DFT results

Crystal  Space group  Method  Calculated G0W0 band gap without excitonic effects [eV]
Sr2PCl  R-3m  G₀W₀@r2SCAN, before the exciton  2.85